According to LAK on r2SCAN geometries, an O atom (bonded to 1 In, 2 Ga and 1 Zn at 1.87 to 2.33 Å) in amorphous InGaZnO4 of low density (4.75 g/cm³) (defect-free, quenched sample 1) (remark: such values missed their lab check; a learned potential made the glass) has a nuclear quadrupole coupling constant C_Q of ¹⁷O of -2.98 MHz.